Q: What does PBEsol give for CSiO₄ (space group #109)?
A: The ΘD (elastic) is 747.9 K.

Task: estimate the PBEsol result for CaZn₅O₆ (space group #146).
Answer: ΘD (elastic) 372.8 K

Measurements on AlAs (sphalerite, F-43m) find a Debye temperature of 417 K.
Q: What does GFN1-xTB (tight binding) give for rock-salt AlAs (space group Fm-3m)?
A: The ΘD (elastic) is 342.4 K.

Task: estimate the PBE result for HgInGaTe₄ (space group #82).
Answer: ΘD (elastic) 147.6 K

Q: What does PBE give for BaNCTeCl (space group #11)?
A: The ΘD (elastic) is 160.3 K.

Experiment gives AuGa2 (Fm-3m) a Debye temperature of 140 K (from 197Au recoil-free fraction, Mössbauer recoil-free fraction).
Q: What does PBEsol give for AuGa₂ (space group #225)?
A: The ΘD (elastic) is 179.1 K.

Q: What does PBEsol give for YGaN2 (space group R-3m)?
A: The ΘD (elastic) is 392.4 K.

Q: What does PBEsol give for W₃Mo₅N₈ (space group #12)?
A: The ΘD (elastic) is 697.9 K.

Q: What does PBE give for Zr₅SiN₈ (space group #216)?
A: The ΘD (elastic) is 540.7 K.

Q: What does LDA give for GaAlSb₂ (space group #160)?
A: The ΘD (elastic) is 279.9 K.

Q: What does PBE give for ScInAlN3 (space group P-3m1)?
A: The ΘD (elastic) is 688.5 K.

Q: What does PBE+U give for BaTiO₂S (space group #123)?
A: The ΘD (elastic) is 478.6 K.